First-principles data

crystal & symmetry & theory & result \\
\hline
In$_{2}$GeS & I$\bar{4}$2d, No. 122 & r2SCAN with spin-orbit coupling & energy separation between the valence-band maximum and the split-off band in r2SCAN 0.127 eV; r2SCAN spin splitting at the valence band maximum 38 meV; coefficient of the k-linear term in the valence-band-edge spin splitting calculated with r2SCAN 0.28 eV Å; proportion of Rashba-type spin texture at the VB edge calculated with r²SCAN 0.00 %; r2SCAN share of the spin texture along one axis near the VBM 50 % \\
Zn$_{3}$TeSe$_{2}$ & Cc, No. 9 & r2SCAN with spin-orbit coupling & energy separation between the valence-band maximum and the split-off band in r2SCAN 0.559 eV; r2SCAN spin splitting at the valence band maximum 0.000 meV; coefficient of the k-linear term in the valence-band-edge spin splitting calculated with r2SCAN 0.04 eV Å; proportion of Rashba-type spin texture at the VB edge calculated with r²SCAN 0.00 %; r2SCAN spin splitting at the conduction band minimum 0.000 meV \\
Zn$_{5}$Se$_{4}$S & I$\bar{4}$, No. 82 & r2SCAN with spin-orbit coupling & energy separation between the valence-band maximum and the split-off band in r2SCAN 0.316 eV; r2SCAN spin splitting at the valence band maximum 0.000 meV; coefficient of the k-linear term in the valence-band-edge spin splitting calculated with r2SCAN 0.02 eV Å; proportion of Rashba-type spin texture at the VB edge calculated with r²SCAN 0.00 %; r2SCAN spin splitting at the conduction band minimum 0.000 meV \\
Hg$_{2}$GeSe$_{4}$ & I$\bar{4}$, No. 82 & r2SCAN with spin-orbit coupling & energy separation between the valence-band maximum and the split-off band in r2SCAN 0.305 eV; r2SCAN spin splitting at the valence band maximum 0.000 meV; coefficient of the k-linear term in the valence-band-edge spin splitting calculated with r2SCAN 0.07 eV Å; proportion of Rashba-type spin texture at the VB edge calculated with r²SCAN 0.00 %; r2SCAN spin splitting at the conduction band minimum 0.000 meV \\
Cd$_{2}$SnSiAs$_{4}$ & I$\bar{4}$, No. 82 & r2SCAN with spin-orbit coupling & energy separation between the valence-band maximum and the split-off band in r2SCAN 0.301 eV; r2SCAN spin splitting at the valence band maximum 0.000 meV; coefficient of the k-linear term in the valence-band-edge spin splitting calculated with r2SCAN 0.23 eV Å; proportion of Rashba-type spin texture at the VB edge calculated with r²SCAN 0.00 %; r2SCAN share of the spin texture along one axis near the VBM 50 % \\